Calculated properties

1. calcite-type VBO3 (R-3c), start: r²SCAN+U: spin-polarised G0W0@r2SCAN+U (with PBEsol+U's spin-orbit coupling added) bandgap from single-shot GW on top of r²SCAN+U with SOC 2.38 eV, spin splitting of the conduction band edge (G0W0 on r2SCAN+U with SOC) 1.20 eV, energy of the lowest empty d state above the CBM (G0W0 on r2SCAN+U, with SOC) 0.00 eV
2. tetragonal ordered Ba₀.₅Sr₀.₅CuO₂ (P4/mmm), start: r²SCAN+U: G0W0@r2SCAN+U with spin-orbit coupling bandgap from single-shot GW on top of r²SCAN+U with SOC 1.73 eV, spin splitting of the conduction band edge (G0W0 on r2SCAN+U with SOC) 0.00 eV
3. monoclinic yttrium manganese iron oxide Y₂MnFeO₆ (P2₁/c), start: r²SCAN+U: G0W0@r2SCAN+U with spin-orbit coupling bandgap from single-shot GW on top of r²SCAN+U with SOC 2.17 eV, spin splitting of the conduction band edge (G0W0 on r2SCAN+U with SOC) 0.00 eV
4. orthorhombic zinc iron fluoride ZnFeF₄ (Cmmm), start: r²SCAN+U: G0W0@r2SCAN+U with spin-orbit coupling bandgap from single-shot GW on top of r²SCAN+U with SOC 4.10 eV, spin splitting of the conduction band edge (G0W0 on r2SCAN+U with SOC) 0.00 eV